Calculated properties

Task: estimate the r2SCAN+rVV10 result for a C atom (bonded to 3 H and C; one of 3 alike) of intact adsorbed InEt3 on am-InGaZnO4 with a surface OH concentration of 6.9 per nm² (areal coverage of 0.86 per square nanometer) (remark: one small patch, and a learned potential made the glass; the surface is metastable, as it has a lower form).
Answer: shortest C–H bond length 1.09 Å, largest bonded C–H distance 1.10 Å, C–C bond length 1.53 Å and z − z(top heavy atom of the adsorbate-free surface) 0.9 Å

Q: What does r2SCAN+rVV10 give for a C atom (bonded to 3 H and Ga, and to Ru of the surface; one of 3 alike) of intact adsorbed GaMe3 on clean Ru(0001) (areal coverage of 0.99 per square nanometer) (remark: at best metastable, as a reacted form is lower)?
A: The shortest C–H bond length is 1.09 Å, the largest bonded C–H distance is 1.11 Å, the length of the C–Ga bond is 2.02 Å, the C(adsorbate)-Ru(surface) bond distance is 2.56 Å and the z − z(top heavy atom of the adsorbate-free surface) is 2.6 Å.

Q: What does r2SCAN+rVV10 give for a C atom (in C5H15N2Si; bonded to 3 H and Si, and to W of the surface) of reacted SiMe2(NMe2)2 (split into C5H15N2Si (on W) and CH3 (on W)) on clean W(110) (areal coverage of 0.88 per square nanometer) (remark: other products may be lower)?
A: The shortest C–H bond length is 1.09 Å, the largest bonded C–H distance is 1.13 Å, the length of the C–Si bond is 1.91 Å, the C(adsorbate)-W(surface) bond distance is 2.67 Å and the z − z(top heavy atom of the adsorbate-free surface) is 2.8 Å.

Q: What does r2SCAN+rVV10 give for a C atom (bonded to 3 H and Ga; one of 2 alike) of intact adsorbed GaMe3 on bare TiN(100) surface (areal coverage of 0.86 per square nanometer)?
A: The shortest C–H bond length is 1.09 Å, the largest bonded C–H distance is 1.10 Å, the length of the C–Ga bond is 1.99 Å and the z − z(top heavy atom of the adsorbate-free surface) is 2.9 Å.

Task: estimate the r2SCAN+rVV10 result for a C atom (in C3H7Cl2Si; bonded to 2 H and 2 C) of reacted Si(nPr)Cl3 (split into C3H7Cl2Si (on O) and Cl (with no bond to the surface)) on am-Al2O3 with a surface OH concentration of 7.2 per nm² (areal coverage of 0.90 per square nanometer) (remark: one small patch, and a learned potential made the glass; the surface is metastable, as it has a lower form; other products may be lower).
Answer: shortest C–H bond length 1.09 Å, largest bonded C–H distance 1.10 Å, length of the shortest carbon–carbon bond 1.52 Å, maximum C–C bond length 1.54 Å and z − z(top heavy atom of the adsorbate-free surface) 2.4 Å

Task: estimate the r2SCAN+rVV10 result for a C atom (bonded to 3 H and N; one of 6 alike) of intact adsorbed HfCp(NMe2)3 on clean Mo(110) (areal coverage of 0.89 per square nanometer).
Answer: shortest C–H bond length 1.09 Å, largest bonded C–H distance 1.12 Å, length of the C–N bond 1.46 Å and z − z(top heavy atom of the adsorbate-free surface) 2.8 Å

Q: What does r2SCAN+rVV10 give for a C atom (in C3H7Cl2Si; bonded to 2 H, C and Si) of the adsorbed product of the step O-H* + Si(nPr)Cl3 → O-Si(nPr)Cl2* + HCl on hydroxylated monoclinic HfO2(-111), with 2.3 terminal OH and 2.3 bridging OH per nm² (coverage 0.76 per nm²) (remark: the product may have lower forms)?
A: The shortest C–H bond length is 1.09 Å, the largest bonded C–H distance is 1.10 Å, the C–C bond length is 1.53 Å, the length of the C–Si bond is 1.89 Å and the z − z(top heavy atom of the adsorbate-free surface) is 2.5 Å.

Q: What does r2SCAN+rVV10 give for a C atom (bonded to 3 H and C; one of 2 alike) of intact adsorbed acetone on bare RuAl(110) surface (areal coverage of 1.00 per square nanometer)?
A: The shortest C–H bond length is 1.09 Å, the largest bonded C–H distance is 1.10 Å, the C–C bond length is 1.51 Å and the z − z(top heavy atom of the adsorbate-free surface) is 2.9 Å.